DFT results

[r2SCAN meta-GGA] O4SbSc (space group C2/m, monoclinic): min. optical phonon freq. at Γ (imag. as negative) = 104.4 1/cm
[PET-MAD-S 1.6 (machine-learned potential)] wurtzite GaN (space group P63mc, hexagonal), +2.25% [1-100]/[11-20] shear strain: min. optical phonon freq. at Γ (imag. as negative) = 140.5 1/cm